Simulation summary

When monoclinic CsYAl8 in C2/m is calculated with LDA, the D(E) averaged from about 0.2 eV below to about 0.2 eV above EF is 0.258 states/eV per atom. When tetragonal Ga5P2As2Sb in I-4m2 is calculated with GFN1-xTB (tight binding), the elastic stiffness coefficient c44 is 35.70 GPa, the Poisson's ratio (Voigt–Reuss–Hill average) is 0.292, the empirically estimated Vickers hardness is 4.488 GPa, the polycrystalline longitudinal sound velocity is 4.652 km/s, the aggregate shear-wave velocity VS is 2.523 km/s and the Debye temperature from elastic constants is 289.5 K. We ran MACE-MPA-0+D3(BJ) (machine-learned potential) on rhombohedral ordered InTe0.5Se0.5 in R3m (remark: without LO-TO splitting) and found that its ω_max(Γ) is 202 cm⁻¹. When trigonal TaSi3C4 in P3m1 (uniaxially strained by +3% along [11-20]) is calculated with r²SCAN, the average strain perpendicular to the loading direction is -0.525 %.